First-principles data

Compound  Symmetry  Case  Functional  Remark  Result
As2TeSeCl2  P-1  -  HSE06+D3(BJ)  doubtful: it includes the strain energy of another functional's geometry  mixing energy relative to AsSeCl and AsTeCl in the C2/m structure 5.386 meV/atom
TiAs2O6F2  P-3, trigonal  -  rVV10  -  cell length a 5.219 angstrom; cell length c 6.661 angstrom; ρ 3.505 g/cm3; average nearest-neighbour interatomic distance 1.728 angstrom
AgCu  R-3m, rhombohedral  -  AM05  -  ΔHf 0.1 eV atom⁻¹
Po3Se2S4  P1, triclinic  -  rVV10  -  ΔHf -0.1 eV atom⁻¹
Nb4S3Se5  P3m1  +2.4% uniaxial strain along [1-100]  r2SCAN+D3(BJ)  -  cell length c 25.23 angstrom; ρ 5.543 g/cm3; average nearest-neighbour interatomic distance 2.536 angstrom; distance from selenium to the closest atom in its first coordination shell 2.588 angstrom; maximum first-shell Se–neighbour separation r_max 2.631 angstrom; average strain perpendicular to the loading direction -0.520 %
NbCo5  F-43m, cubic  at 6 GPa  HSE06  doubtful: the run may have ended in a false, metastable or unconverged electronic or spin state  lowest optical phonon frequency at Γ (imaginary shown as negative) -355.5 cm-1
HgZn4S4Se  R3m, rhombohedral  -  GGA-PBEsol  -  atomic volume 21 Å³ per atom
Ga2AlSbAs2  Cm  -  LDA  -  atomic volume 24 Å³ per atom
PtSnS2Se  C2/m  -  rVV10  -  calculated Eg 0.7 eV
Ca2S5O  C2, monoclinic  -  HSE06  -  calculated Eg 1.9 eV
MnCo4Ga3  R-3m, rhombohedral  -3.6% biaxial strain in the (0001) plane, other dimensions held  r²SCAN  -  N(E) within ~0.2 eV of EF 0.494 states/eV per atom; near-EF spin polarization 38.01 %; maximum atom-resolved spin moment 3.177 μB; strain energy per atom 47.88 meV/atom; mean in-plane normal stress in the tension-positive convention -20.01 GPa
Cs2MgH4  I4/mmm, tetragonal  +1.6% uniaxial strain along [100], other dimensions held  SevenNet-l3i5+D3(BJ) (machine-learned potential)  -  strain energy per atom 0.667 meV/atom; uniaxial normal stress (compression negative) 0.699 GPa
HfCu2  P6/mmm  -  RPA@r2SCAN  -  ΔHf -0.1 eV atom⁻¹
PtS2Cl6  P-1, triclinic  at 4 GPa  HSE06+D3(BJ)  -  calculated Eg 3.0 eV
InAlSSe  Pm, monoclinic  -  rVV10  without LO-TO splitting  maximum zone-center phonon frequency (no LO-TO splitting) 422 cm-1
FrCs4HBr4  I4/m, tetragonal  -  AM05  -  me* 0.63 mₑ